Calculated properties

* Ga dangling bond (back-bonds to two As and one O) near Al<sub>2</sub>O<sub>3</sub> on In<sub>0.5</sub>Ga<sub>0.5</sub>As(001) with a cation-terminated surface, 0.5 Å into the In0.5Ga0.5As from interface 1, the upper cation-terminated (001) face of In0.5Ga0.5As against Al2O3, total charge 0, reaction: among the atoms of Ga• + NH3, a step that breaks N-H and forms Ga-H and Al-O: HISS (remark: one path at one site in one model; a more direct path may be much lower; an end point may not be fully relaxed; not checked against measurements) transition-state energy relative to the isolated neutral dangling bond and gas-phase NH<sub>3</sub> 1.51 eV
* gaseous IrCl(PF3), name: chloro(trifluorophosphine)iridium: binary-encounter-Bethe (BEB) theory on G0W0 levels//ωB97X-D3(BJ) (remark: not checked against measurements) peak electron-impact total ionization cross section (TICS) 15.6 Å², electron ionization (EI) cross-section peak energy 84 eV
* 4H-SiC, defect pair of magnesium replacing silicon and beryllium replacing silicon, 4H polytype, charge 0, spin 1, on the hexagonal site of Si and the hexagonal site of Si, about C1 symmetry, nucleus: Si with 4 C at 1.84 to 1.90 Å, 1.87 Å from the atom with the most spin: DFT-HSE06 (remark: may be spin-contaminated; the isotropic part lacks core polarization) weakest principal silicon-29 hyperfine coupling 14.2 MHz, intermediate-magnitude principal value of the ²⁹Si hyperfine tensor 17.9 MHz, ²⁹Si A-tensor eigenvalue of greatest magnitude 19.2 MHz
* α-Ga2O3 (R-3c), interstitial Pd, with the pure elements as reservoirs: DFT-HSE06 (remark: a lower state may be missing; the guest may have taken a host atom's site; a hybrid suits this metal reservoir poorly; not checked against measurements) formation energy at the VBM for charge state +4 -3.95 eV
* B interstitial at the Σ5 (210)/[001] symmetric tilt GB in NiSi<sub>2</sub> (fluorite structure), one segregated atom for every 1.30 nm² of boundary: DFT-PBEsol (remark: not checked against measurements; may depend strongly on the coverage; the cut leaves faces that lie above the crystal's plain ones) change in ideal work of separation per segregant atom, Rice-Wang thermodynamic model, segregant at its most favourable site on either fracture surface (negative if embrittling) -0.11 eV
* amorphous In-Ga-O with In:Ga = 2:1, O atom (bonded to 3 In and 1 Ga; 2.79 Å from the defect) at an O vacancy (charge +2; the missing O was bonded to 3 In and 1 Ga; nearest metals In at 2.3 Å, Ga at 2.4 Å, In at 2.5 Å, In at 3.2 Å and Ga at 3.5 Å): LAK on r2SCAN geometries (remark: such values missed their lab check; a learned potential made the glass) ¹⁷O NMR quadrupolar coupling parameter C_Q -2.93 MHz
* amorphous Ga-Zn-O with Ga:Zn = 1:5, O atom (bonded to 3 Zn at 1.91 to 1.95 Å), no defects, quench #7: LAK on r2SCAN geometries (remark: such values missed their lab check; a learned potential made the glass) ¹⁷O NMR quadrupolar coupling parameter C_Q 2.29 MHz
* GaN (P6<sub>3</sub>mc), N interstitial at the perfect 1/3⟨11-20⟩(0001) screw dislocation, Burgers vector 1/3⟨11-20⟩, line along ⟨11-20⟩, core structure: shuffle set, in the middle of a six-membered ring, one defect per 12.7 Å of line: HSE06 on r2SCAN geometries (remark: the same calculation in r2SCAN missed its lab check in Si) defect–dislocation binding energy at E<sub>F</sub> = E<sub>V</sub> + 0.16 eV, positive for attraction 3.36 eV, defect–dislocation binding energy at E<sub>F</sub> = E<sub>V</sub> + 2.98 eV, positive for attraction 3.74 eV